First-principles data

We ran MS2 on YTiNO2 in I212121 and found that its directionally averaged hole effective mass (harmonic mean) is 0.902 m_0.
When trigonal CoZnNaH₆ in P312 is calculated with DFT-r2SCAN, the directionally averaged hole effective mass (harmonic mean) is 1.764 m_0, the Voigt–Reuss–Hill shear modulus is 22.17 GPa, the Hill-averaged Young's modulus is 57.16 GPa, the second-order elastic constant C11 is 126.4 GPa and the second-order elastic constant C12 is 48.66 GPa.
We ran DFT-r2SCAN on tetragonal MgRb₂Br₂Cl₂ in I4/mmm and found that its directionally averaged hole effective mass (harmonic mean) is 1.962 m_0.
We ran DFT (LDA) on tetragonal CdKRbO₂ in I4mm ((001)-plane biaxial strain: +3%, cell clamped out of plane) and found that its directionally averaged hole effective mass (harmonic mean) is 2.342 m_0.
We ran r2SCAN-L on cubic HgBe₃S₄ in P-43m and found that its directionally averaged hole effective mass (harmonic mean) is 0.558 m_0.
When monoclinic Ba₅N₂SeS in Cm is calculated with DFT-r2SCAN (remark: doubtful: two programs disagree under PBEsol), the directionally averaged hole effective mass (harmonic mean) is 1.138 m_0.
When monoclinic GaSbAl₄N₂P₄ in Cm is calculated with SCAN+rVV10, the directionally averaged hole effective mass (harmonic mean) is 0.772 m_0.
When triclinic C₄H₄Cl₂ in P-1 (P = 1.5 GPa) is calculated with rSCAN, the directionally averaged hole effective mass (harmonic mean) is 2.870 m_0.